DFT results

At the DFT (LDA) level, TaCdI4 (C2/m) (remark: doubtful: a missing or small moment may come from starting with too little spin, or none) shows a density of states within about 0.2 eV of the Fermi energy of 0.619 states/eV per atom.
According to DFT (PBEsol), V2CoGa (Immm) has a density of states within about 0.2 eV of the Fermi energy of 0.878 states/eV per atom and an average Fermi velocity of 2.579 10⁵ m/s.
At the DFT (PBEsol) level, WIr3Co2 (C2/m) (uniaxial strain ∥ [001]: -2.25%, transverse dimensions constant) shows a density of states within about 0.2 eV of the Fermi energy of 1.135 states/eV per atom, a spin polarization near the Fermi level of -19.90 %, a largest on-site spin moment of 0.952 μ_B, a strain energy per atom of 10.27 meV atom⁻¹ and a uniaxial normal stress (compression negative) of -11.15 GPa.
According to SCAN, rutile-type ruthenium dioxide (ε_biax = +1% in the (110) plane) has a density of states within about 0.2 eV of the Fermi energy of 0.488 states/eV per atom.
At the r²SCAN-L level, Cu3CS4 (I-42m) (ε_[001] = +1%, uniaxial) (remark: doubtful: the average over energy may be far from the value at the Fermi level itself, and can even change the other way) shows a density of states within about 0.2 eV of the Fermi energy of 0.650 states/eV per atom.
At the SCAN+rVV10 level, GeC (P-4m2) (on the lattice of SiC) shows a density of states within about 0.2 eV of the Fermi energy of 0.283 states/eV per atom.
According to rVV10, Co5CuAl4 (P4/mmm) has a density of states within about 0.2 eV of the Fermi energy of 0.688 states/eV per atom, a spin polarization near the Fermi level of -35.73 % and a largest on-site spin moment of 0.408 μ_B.
At the hybrid DFT (HSE06) level, americium dioxide (AmO2) (Fm-3m) (remark: doubtful) shows a density of states within about 0.2 eV of the Fermi energy of 0.458 states/eV per atom and a spin polarization near the Fermi level of 100 %.
According to HSE12s, YGa (Cmcm) (ε_[100] = +2%, uniaxial) has a density of states within about 0.2 eV of the Fermi energy of 0.673 states/eV per atom, an average Fermi velocity of 3.250 10⁵ m/s, a strain energy per atom of 2.657 meV atom⁻¹ and a uniaxial normal stress (compression negative) of 1.782 GPa.
According to HSE12s, MnPdP (P-62m) (UUD spin structure) has a density of states within about 0.2 eV of the Fermi energy of 0.364 states/eV per atom, a spin polarization near the Fermi level of 11.16 % and a largest on-site spin moment of 4.134 μ_B.
According to DFT (r2SCAN), ordered Hg0.5Cd0.5S0.75Se0.25 (P4/mmm) (at the lattice parameters of Pb2Cd2S3Se) has a density of states within about 0.2 eV of the Fermi energy of 0.276 states/eV per atom.
At the DFT (PBEsol) level, Ir3Co4 (Immm) (under 6 GPa pressure) shows a density of states within about 0.2 eV of the Fermi energy of 1.283 states/eV per atom, a spin polarization near the Fermi level of -5.67 % and a largest on-site spin moment of 1.012 μ_B.
According to DFT (r2SCAN), Sc2Ga3 (Immm) (+1% biaxial strain in the (100) plane) has a density of states within about 0.2 eV of the Fermi energy of 0.646 states/eV per atom, a strain energy per atom of 1.717 meV atom⁻¹ and a mean in-plane normal stress in the tension-positive convention of 1.627 GPa.
According to OFR2, VPtSe3Te (Cm) has a density of states within about 0.2 eV of the Fermi energy of 0.224 states/eV per atom, a spin polarization near the Fermi level of 21.75 % and a largest on-site spin moment of 1.216 μ_B.
According to DFT (r2SCAN), PdGeSi (P4/nmm) has a density of states within about 0.2 eV of the Fermi energy of 0.312 states/eV per atom.
According to hybrid DFT (HSE06), SnBiSe2 (P21/m) has a density of states within about 0.2 eV of the Fermi energy of 0.227 states/eV per atom.